First-principles data

[rev-vdW-DF2] Si(001)-(2×1):H surface (termination intact outside the sites involved), band of the rock of NH2 bonded to Ge (one mode per cell) at the reacting site after the step NH3(g) → NH2* + H* (at the two atoms of one dimer (bare Ge and bare Ge)), 2.4 nm² cell (remark: not checked against measurements; the product may have lower forms): out-of-plane IR intensity per cell = 0.0 km/mol
[PBEsol] OH-terminated α-cristobalite SiO2(101) with 4.9 single Si-OH groups per nm², band of the Si-O stretch of O bonded to Hf and Si (mixed with the Hf-O stretch of O bonded to Hf and Si; one mode per cell) at the reacting site after the step Hf-O-H* + ZrCl4 → Hf-O-ZrCl3* + HCl (earlier: HfCl4 binds at O-H and loses Cl as HCl, then H2O replaces the grafted group's Cl with OH, releasing HCl (three times)), 1.6 nm² cell (remark: not checked against measurements; the product may have lower forms): out-of-plane IR intensity per cell = 180 km/mol